Simulation summary

Task: estimate the r2SCAN result for Cs6LiGa4NbS12 (C2).
Answer: shear modulus 8 GPa and Young's modulus 20 GPa

Task: estimate the G0W0 from r2SCAN, before the exciton result for W2TeI2 (#63).
Answer: calculated band gap by G0W0, before the exciton 1.10 eV

Q: What does r2SCAN give for the point defect Ag(i) in quartz-type germanium dioxide?
A: The volume that one added Ag atom takes up is 24.2 Å³ and the change of the cell's net moment with one Ag atom added is 0.00 μB.

Task: estimate the r2SCANh result for Zn16Si16PN31 (#1).
Answer: volume 10.4 Å³/atom

Task: estimate the HSE06 result for Ir8Sc7K15O30 (#8).
Answer: energy of formation -1.84 eV/atom

Task: estimate the r2SCAN+U result for a (100) slab of TaNiLaSrO6 (#7).
Answer: surface energy 1.40 J/m2

Q: What does HSE06 give for ScHfTaO6 (P42nm)?
A: The calculated least direct gap is 5.23 eV, the density is 7.65 g/cm³ and the energy above competing phases is 25 meV/atom.

Q: What does r2SCAN give for Hf12MgN6S12 (#162)?
A: The energy of formation is -1.79 eV/atom.

Q: What does r2SCANh give for TiBiNaO4 (#14)?
A: The calculated band gap is 3.90 eV.

Task: estimate the r2SCAN result for Ti10Cd2PbB16 (Immm).
Answer: volume 10.8 Å³/atom

Task: estimate the HSE06 result for Bi2Mg8Te5 (P3m1).
Answer: calculated band gap 1.40 eV

Q: What does r2SCAN give for a (001) slab of BiAg2IClF3 (#2)?
A: The surface energy is 0.11 J/m2.

Q: What does HSE06 give for LiNbTeO6 (R3)?
A: The calculated least direct gap is 4.09 eV and the calculated band gap with spin-orbit coupling is 3.83 eV.

Task: estimate the r2SCAN result for V3TaZn2O12 (#1).
Answer: net moment 0.00 μB/atom

Q: What does r2SCAN give for a (010) slab of NiLa4BaS4 (#63) (treated as non-magnetic)?
A: The work function is 0.97 eV.

Q: What does HSE06 give for SiO(SO4) (C2/c)?
A: The least vertical distance from the electrons' band to the next, near its edge, in HSE06, up to 5 eV is 1.41 eV.

Q: What does r2SCAN give for GaTc3Tb2 (#194) (remark: 4f moments left out)?
A: The net moment is 0.00 μB/atom.

Q: What does r2SCAN+rVV10 give for Lu2CdSe4 (Imma)?
A: The energy of formation is -1.64 eV/atom.

Task: estimate the r2SCAN result for Mo31Rh5Al4 (P4/nmm).
Answer: volume 15.2 Å³/atom

Task: estimate the r2SCAN+rVV10 result for Na3W10Si16 (I4/mmm).
Answer: volume 15.3 Å³/atom

Q: What does r2SCAN give for a (110) slab of InZn2AgS4 (#121)?
A: The surface energy is 0.49 J/m2.

Task: estimate the r2SCAN+rVV10 result for PtPdS4 (#14).
Answer: net moment 0.00 μB/atom

Task: estimate the r2SCAN+rVV10 result for a (0001) slab of Zr15Cs4C12S6 (#147).
Answer: surface energy 0.05 J/m2

Q: What does HSE06 give for ZnBa2O2Te (#123)?
A: The calculated band gap is 0.88 eV.